First-principles data

2H-aluminium nitride, Si-vacancy pair (Si_Al–V_N), charge -1, spin 1/2, about Cs symmetry, nucleus: N with 1 Si at 1.87 Å and 3 Al at 1.90 to 1.93 Å, 4.13 Å from the atom with the most spin, mean of 2 alike / HSE / isotropic ¹⁴N hyperfine coupling a: 8.75 MHz / axial ¹⁴N hyperfine coupling b (A∥ = a + 2b): 0.79 MHz / quadrupole coupling eQVzz/h of ¹⁴N: 1.00 MHz / field-gradient asymmetry η: 0.15 / net spin on the atom (in its Voronoi cell): 0.018 electrons / net s spin on the atom (in its PAW sphere): 0.003 electrons